First-principles data

| Crystal | Symmetry | Case | Method | Remark | Result | expt. |
|---|---|---|---|---|---|---|
| Ge11AsSi4 | Cm | middle pair | LDA | doubtful: it includes the strain energy of another functional's geometry | pair binding energy (negative = bound) 0.061 eV | - |
| Ga6PAs5 | P3m1 | Hg substituting for Ga (site 3 of 6), 1 in 18 | LDA | - | a 3.956 angstrom; cell parameter along the c axis 19.38 angstrom; average bond length at the dopant site (4 nearest neighbors) 2.532 angstrom; relative change in volume per atom 1.053 % | - |
| MgCa3Se4 | Pm-3m | - | GGA-PBEsol | - | bulk modulus B_0 54 GPa | - |
| CdH2O2 | P-3m1 | neutral Cd vacancy, 30-atom cell | r2SCAN+rVV10 | - | average displacement of first-nearest-neighbor atoms away from the defect site 0.222 angstrom; maximum displacement of a host atom from its unrelaxed position 0.588 angstrom | - |
| PdBaF4 | I4/mcm | neutral v(Ba) center, 24-site supercell | GGA-PBEsol | - | total spin magnetic moment of the cell 2 Bohr magnetons; largest atomic spin magnetic moment 0.389 Bohr magnetons | - |
| GaCuAsBr | R3m | (11-20) surface plane, film thickness 8.1 Å | GGA-PBE | - | computed min. direct gap 1.349 eV | - |
| VAlC2 | R3m | - | GGA-PBEsol | - | formation enthalpy 0.21 eV atom⁻¹ | - |
| ZrSiO4 | I41/amd | - | GGA-PBE | - | a 6.677 angstrom; cell parameter along the c axis 6.030 angstrom; crystallographic density D_x 4.529 g/cm^3; mean nearest-neighbour (NN) spacing 1.725 angstrom; smallest interatomic separation 1.640 angstrom | a = 6.607, c = 6.009 Å (zircon, natural, slightly radiation-damaged, R200 size fraction, X-ray powder diffraction), density = 4.7 g/cm³ (zircon, mineral) |
| MoTaW12 | P-1 | - | GGA-PBE | doubtful: it includes the strain energy of another functional's geometry | formation enthalpy -0.03 eV atom⁻¹ | - |
| Ba6LiNaN2 | P-6m2 | neutral Ba(i) center, 30-site supercell | GGA-PBEsol | - | DOS within ~0.4 eV of E_F 0.853 states/eV per atom | - |
| CaCd2C3N6 | C2/m | (010) surface, 16.0 Å film | SCAN | - | ionization energy 5.43 eV | - |
| In2AgKSe2 | P-3m1 | (11-20) surface plane, film thickness 8.1 Å | GGA-PBE | - | γ_surf 0.15 J m-2 | - |
| HfSiO4 | Cmmm | (010) surface plane, film thickness 6.5 Å | r²SCAN | - | E_vac − E_CBM 4.92 eV | - |
| NbLuO4 | I41/amd | - | GGA-PBE | - | volume per atom 14.4 A^3/atom | - |
| wurtzite LiI | - | (10-10) surface plane, film thickness 15.8 Å | PBE+D2 | - | E_vac − E_CBM 2.21 eV | LiI (Fm-3m): electron affinity = 1.4 eV |
| SnCuAg2 | P21/m | (010) surface plane, film thickness 9.3 Å | PBEsol+D3(BJ) | - | DOS within ~0.2 eV of E_F 0.278 states/eV per atom | - |
| 1T-SnS2 | - | - | B3LYP | - | computed electronic band gap 2.43 eV | band gap = 2.2 eV (298 K, direct) |
| 1T-TiSSe | - | freestanding sheet, 4-layer | LDA | - | energy of cleavage 0.30 J m-2 | - |
| β-Si3N4 | P63/m | (0001) surface plane, film thickness 7.3 Å | PBE0@PBE | - | computed electronic band gap 4.04 eV | bulk Si3N4 (amorphous): band gap = 5.0 eV (298 K) |
| PtPdGe | Cm | - | LDA | - | DOS within ~0.4 eV of E_F 0.212 states/eV per atom | - |
| TiHfO4 | Pc | (010) surface plane, film thickness 4.9 Å | LDA | - | E_vac − E_CBM 4.62 eV | - |
| ZnMgO2 | P4/mmm | - | r²SCAN | - | θ_D from the mean sound velocity 687.8 K | - |
| Bi3Sb3Se2STe6 | Cm | - | PBE+D3(BJ) | - | average distance from Se to its 6 nearest neighbors 3.024 angstrom; average distance from S to its 6 nearest neighbors 2.980 angstrom | - |
| Al3GaTi4 | Pmmm | Nb(Ti) center, substituted fraction x = 1/16 | r²SCAN | - | ΔE_sub 0.14 eV | - |
| AlSc3N4 | R-3m | (11-20) surface plane, film thickness 6.2 Å | MACE-MPA-0 (machine-learned potential) | - | γ_surf 2.12 J m-2 | - |
| zinc-blende SnC | - | (110) surface plane, 8.9 Å film with H-terminated surfaces | LDA | - | ionization energy 4.67 eV | - |
| Zn4CdS4Te | R3m | (010) surface plane, film thickness 8.0 Å | GGA-PBE | - | mean nearest-neighbour (NN) spacing 2.356 angstrom; vertical distance between the film's topmost and bottommost nuclei 7.226 angstrom; smallest interatomic separation 2.271 angstrom | - |
| HfTiSi4 | C2/m | (001) surface, 21.7 Å film | rev-vdW-DF2 | - | DOS within ~0.2 eV of E_F 0.220 states/eV per atom | - |
| AgNi2Te4 | Fd-3m | - | GGA-PBE | doubtful: it includes the strain energy of another functional's geometry | formation enthalpy -0.15 eV atom⁻¹ | - |
| ZnPbS2 | R3m | (11-20) surface plane, film thickness 5.8 Å | GGA-PBEsol | - | computed electronic band gap 1.72 eV | - |
| CdZn3As8 | C222 | - | GGA-PBEsol | - | crystallographic density D_x 5.791 g/cm^3; mean nearest-neighbour (NN) spacing 2.482 angstrom; a 10.71 angstrom; b-axis lattice constant 10.96 angstrom; cell parameter along the c axis 4.433 angstrom; average distance from Cd to its 4 nearest neighbors 2.681 angstrom | - |
| PtTiSi2 | Pmn21 | (100) surface plane, film thickness 6.1 Å | GGA-PBE | - | DOS within ~0.2 eV of E_F 0.622 states/eV per atom | - |